Computed values

formula, space group, theory, result
HfCaN2, P4/nmm, HSE06, magnetic moment 0.00 μB/atom
Os2MgSi, Fm-3m, PBEsol, calculated band gap 0.00 eV
Nb6HgIn, I4/mmm, r2SCAN, density 9.70 g/cm³; energy above competing phases 28 meV/atom; states at Fermi level 0.61 per eV per atom
NiSi3P3, Imm2, "PBEsol, at 300 K with vibrations", volume at 300 K with vibrations by PBEsol 17.53 Å³ per atom